We ran RPBE//r2SCAN+rVV10 on the etch reaction ZrF4(s) + 3 CH3OH(g) → ZrF(OCH3)3(g) + 3 HF(g) of bulk solid ZrF4 in C2/c (remark: only r2SCAN+rVV10 has a lab check's verdict) and found that its energy of the overall reaction per atom removed is 1.87 eV.